Computed values

[r²SCAN] HfNbMo2Co4Si4 (Pm) (remark: doubtful: it includes the strain energy of another functional's geometry): ΔE_mix vs. Pmn21 NbMoCo₂Si₂ and Pmn21 HfMoCo₂Si₂ = -1.443 meV per atom